Simulation summary

Formula & Space group & Case & Theory & Remark & Result \\
\hline
NiIn2O4 & Fd-3m & ferromagnetically ordered & DFT (PBEsol) & - & magnetic moment 0.29 μB per atom \\
In2Al2P3Sb & Cm & - & HSE06 hybrid DFT & - & bulk modulus 70 GPa \\
Y2Pt2In & P4/mbm & -1.5% equibiaxial strain in (001) & HSE06 hybrid DFT & - & mean in-plane stress, positive in tension -2.330 GPa \\
V2PtPdGa2 & P-6m2 & - & DFT-LDA & not the ground state; doubtful: it includes the strain energy of another functional's geometry & formation energy -0.40 eV per atom \\
ZrTa2Fe3 & P4/mmm & +1.2% biaxial strain in the (001) plane & DFT (PBEsol) & - & magnetic moment 0.33 μB per atom \\
Cd2PtO4 & Cmmm & - & r2SCAN meta-GGA & - & elastic Debye temperature 330.9 K \\
CrMo2C2 & R-3m & - & HSE06 hybrid DFT & - & formation energy 0.06 eV per atom \\
C3BrN & P21/m & - & r2SCAN meta-GGA & - & hole mass (harmonic mean over directions) 1.679 m_e \\